At the r2SCAN level, K4Nb2Si8O23 (space group P-1) shows a total (electronic + ionic) dielectric constant of 8.2.
At the r2SCAN + SOC level, holes in scheelite-type NaTcO4 (space group I41/a) shows a S at carrier concentration 1e+18 cm⁻³ and T = 600 K of 842 μV K⁻¹, a S at carrier concentration 1e+19 cm⁻³ and T = 600 K of 644 μV K⁻¹, a S at carrier concentration 1e+20 cm⁻³ and T = 600 K of 446 μV K⁻¹ and a S at carrier concentration 1e+21 cm⁻³ and T = 600 K of 252 μV K⁻¹.
At the r2SCAN+U level, NaLaNiWO6 (space group P21/m) (remark: has imaginary modes; without LO-TO splitting) shows a highest Γ-point phonon frequency of 877 cm^-1.
According to HSE06 + SOC, CB electrons in BaZn3V2O8(OH)2 (space group R-3m) has a S at carrier concentration 1e+18 cm⁻³ and T = 900 K of -798 μV K⁻¹, a S at carrier concentration 1e+19 cm⁻³ and T = 900 K of -599 μV K⁻¹, a S at carrier concentration 1e+20 cm⁻³ and T = 900 K of -401 μV K⁻¹ and a S at carrier concentration 1e+21 cm⁻³ and T = 900 K of -202 μV K⁻¹.
At the HSE06 + SOC level, CB electrons in CrO2F2 (space group P2_1/c) (remark: The electrons are so heavy that they may hop rather than move in bands, which the calculation assumes) shows a S at carrier concentration 1e+18 cm⁻³ and T = 900 K of -872 μV K⁻¹, a S at carrier concentration 1e+19 cm⁻³ and T = 900 K of -674 μV K⁻¹, a S at carrier concentration 1e+20 cm⁻³ and T = 900 K of -475 μV K⁻¹ and a S at carrier concentration 1e+21 cm⁻³ and T = 900 K of -277 μV K⁻¹.
According to r2SCAN+rVV10, CdIn2SiAs4 (space group I-42m) has an rms vibrational amplitude of cadmium along a single axis at T = 0 K of 0.046 Å, an rms vibrational amplitude of indium along a single axis at T = 0 K of 0.042 Å, an rms vibrational amplitude of silicon along a single axis at T = 0 K of 0.049 Å and an rms vibrational amplitude of arsenic along a single axis at T = 0 K of 0.042 Å.
According to r2SCAN, Pr3UO6Cl3 (space group P6_3/m) has a Cl c-axis RMS displacement at 298 K of 0.101 Å and an rms displacement of Cl perpendicular to c at 298 K of 0.107 Å.
At the r2SCAN+rVV10 level, CuGeO3 (space group C2/m) (at 300 K) shows a median group velocity of heat-carrying phonons along the direction of lowest thermal conductivity of 1.7 km s⁻¹ and a median lifetime of heat-carrying phonons along the direction of lowest thermal conductivity of 19 ps.